Crystal, System, Theory, Remark, Result
one N atom replacing one O atom in amorphous In-Ga-Zn oxide (In:Ga:Zn atomic ratio 1:4:1), site-averaged, HISS, "a learned potential made the glass; not checked against measurements, and a related check on crystals missed; a single hole may be bound too weakly", transition level below conduction band (+1/0) 1.57 eV; transition level below conduction band (0/-1) 1.39 eV; transition level above valence band (+1/0) 2.35 eV; transition level above valence band (0/-1) 2.53 eV
amorphous InGaZnO_x (In/Ga/Zn molar ratio 1/1/2), "In atom (bonded to 6 O; 3.88 Å from the defect) at interstitial H (charge -1; as H on metal; nearest metals Zn at 1.7 Å, Zn at 1.7 Å, Zn at 2.7 Å, In at 2.9 Å and Zn at 3.0 Å)", DFT-r2SCAN, "such values missed their lab check, which had only other elements; a learned potential made the glass; usually not the lowest form at this charge", quadrupole coupling C_Q of ¹¹⁵In 231 MHz; field-gradient asymmetry η 0.53